compound	space group	method	zone efficiency of a planar lens at 365 nm [%]
AcGaO3 (actinium gallium oxide)	#221	Meep, on r2SCAN with the gap of HSE06	64
lead metagermanate	#148	Meep, on r2SCAN with the gap of HSE06	60.9